Computed values

According to HSE06-D3(BJ) on r2SCAN+rVV10 geometries, the AbA AbA-stacked bilayer of WSSe (Se-W-S from the bottom) over WSSe (S-W-Se from the bottom) (at +2% biaxial strain, sites lettered from the bottom, anions in capitals) (remark: not checked against measurements; sensitive to the layer spacing, which this method didn't relax) has an energy relative to AbA BcB stacking of 133.84 meV per unit cell.